First-principles data

uptake of one C4H6O6 molecule by [Ti(OH)4(H2O)2](aq) to produce [Ti(C4H4O6)(OH)2(H2O)2](aq) with loss of 2 H2O, ligand, in any protonation state: L-tartrate by ωB97M-V/SMD//B3LYP-D4 with 12 explicit outer waters (remark: not checked against measurements, and ωB97M-V/SMD's mean absolute error on binding constants is 1.8 log units) => log10(Keq) at T = 25 °C 11.0, ΔrG° at 25 °C -62.9 kJ/mol
S on O's site near the interface of amorphous Al2O3 on monolayer MoS2, d = 1.0 Å from interface 1 into a-Al2O3, local coordination 3 × Al by HSE06+D3(BJ) (remark: one site in one model) => net spin polarization N↑ − N↓ in charge state +1 1 Bohr magnetons, shortest bond distance from the S atom, to a neighbouring Al, charge state +1 2.292 Å, IAO atomic charge of S for the defect in charge state +1 -0.25 e, largest local magnetic moment by Hirshfeld analysis, on S, charge state +1 0.47 Bohr magnetons
amorphous phase of In-Ga-Zn-O with 4:2:3 cation stoichiometry, In atom (bonded to 5 O at 2.03 to 2.22 Å), defect-free, melt-quenched sample 5 by LAK on r2SCAN geometries (remark: such values missed their lab check, which had only other elements; a learned potential made the glass) => quadrupole coupling constant C_Q of ¹¹⁵In 299 MHz
Cu1 Sn1 Zr1 (Pnma, No. 62), r2SCAN-relaxed structure, b < a < c by r2SCAN + spin-orbit coupling => resistivity–mean free path product for transport along a, constant-λ approximation 14.7 ×10⁻¹⁶ Ω m², ρ₀λ product along b (constant mean free path approximation) 27.7 ×10⁻¹⁶ Ω m², ρ₀λ product along c (constant mean free path approximation) 29.4 ×10⁻¹⁶ Ω m², ρλ product (constant mean free path, from the direction-averaged conductivity) 21.7 ×10⁻¹⁶ Ω m²